Computed values

C₃H₂K₂O₅ [P2₁/c]
functional: r²SCAN+rVV10
bulk-to-shear modulus ratio: 2.38
compressional wave velocity: 4.67 km/s
sound velocity v_T (shear mode): 2.42 km/s
Debye-averaged speed of sound: 2.71 km/s
T_Debye: 347 K
amorphous limit of the lattice thermal conductivity: 0.98 W/mK

ScPtGaGe [Cmc2₁]
functional: r²SCAN
n(Sc 3d) per atom summed over filled states: 1.9
barycentre of the filled part of the Sc 3d band referenced to the Fermi energy: -2.64 eV
n(Pt 5d) per atom summed over filled states: 8.9
barycentre of the filled part of the Pt 5d band referenced to the Fermi energy: -4.55 eV
n(Ga 4s) per atom summed over filled states: 1.1
barycentre of the filled part of the Ga 4s band referenced to the Fermi energy: -7.59 eV

C₄H₆PtS₆ [P2₁/c]
functional: r²SCAN+rVV10
energy offset between the first and second valence bands: 0.00 eV

TiW₂Ir₉ [P4/mmm]
functional: r²SCAN
imaginary part of the interband dielectric function at 3 eV: 37
imaginary part of the interband dielectric function at 5 eV: 13

BaLaAgS₃ [C2/m]
functional: r²SCAN+rVV10
d_NN(Ag–S): 2.61 Å
d_NN(La–S): 2.86 Å
d_NN(Ba–S): 3.12 Å

Ba₂PtIn₆ [P-3m1]
functional: r²SCAN
n(In 5p) per atom summed over filled states: 2.2
barycentre of the filled part of the In 5p band referenced to the Fermi energy: -2.49 eV

YCu6In6 [Immm]
functional: r²SCAN
resistivity–mean free path product along the worst axis: 20.3 ×10⁻¹⁶ Ω m²

Ba₂LaRhO₆ [Fm-3m]
functional: r²SCAN
n(Rh 4d) per atom summed over filled states: 6.6
barycentre of the filled part of the Rh 4d band referenced to the Fermi energy: -4.35 eV
n(O 2p) per atom summed over filled states: 4.9
barycentre of the filled part of the O 2p band referenced to the Fermi energy: -2.66 eV

Pd4CuAg [P4/mmm]
functional: r²SCAN
imaginary part of the interband dielectric function at 0.5 eV: 58
imaginary part of the interband dielectric function at 0.75 eV: 48
imaginary part of the interband dielectric function at 1 eV: 37
imaginary part of the interband dielectric function at 1.25 eV: 29
imaginary part of the interband dielectric function at 1.5 eV: 22
imaginary part of the interband dielectric function at 2 eV: 17

Ca₄IrZn₃ [Pmm2]
functional: r²SCAN
mean Bader basin volume V_Bader of Ca: 16.2 Å^3
mean Bader basin volume V_Bader of Ir: 37.9 Å^3
mean Bader basin volume V_Bader of Zn: 32.5 Å^3

Fr₂VOF₄·H₂O [C2/c]
functional: r²SCAN+U
V spin moment magnitude (with SOC): 0.74 μ_B
net μ_spin (SOC): 1.00 μB per formula unit

HfCu8Au3 [R3m]
functional: r²SCAN
imaginary part of the interband dielectric function at 3 eV: 12
imaginary part of the interband dielectric function at 5 eV: 5.6